{"formula": "magnesium interstitial in amorphous hydrogenated silicon, 10 at.% hydrogen", "case": "charge +2, Fermi level at the gap centre, ⟨lowest-energy site⟩ averaged over the simulation cells", "xc": "r2SCAN+rVV10 on r2SCAN geometries", "remark": "not checked against measurements; a learned potential made the glass; the glass settled further in some cells", "solution energy with respect to elemental bulk Mg [eV]": 0.27, "solution energy relative to a free Mg atom [eV]": -1.55}
{"formula": "densified a-SiO2", "case": "one He atom, most favorable site in one cell, center to nearest glass atom 2.64 Å before insertion, shortest contact after insertion 2.68 Å for He–O", "xc": "PBE0-D3(BJ) on r2SCAN+rVV10 geometries", "remark": "not checked against measurements; the glass is a bond-switching model", "incorporation energy E_inc (free-gas reference, negative means bound) [eV]": 0.02}
{"formula": "NTi", "sg": "Fm-3m, #225", "case": "He bound to the Ti vacancy, He with 6 N in its coordination shell, energy to create the vacancy included, uptake from He gas, Ti removed to a pure Ti reservoir", "xc": "RPBE on rescaled r2SCAN geometries", "remark": "not checked against measurements", "heat of solution without zero-point correction [eV]": 4.11, "solution energy including r2SCAN zero-point energy [eV]": 4.22}
{"formula": "amorphous TiSi with one added Mo atom", "case": "geometry-optimized from the largest cavities, site average", "xc": "r2SCAN", "remark": "not checked against measurements; a learned potential made the glass", "solution energy with respect to elemental bulk Mo [eV]": 0.04}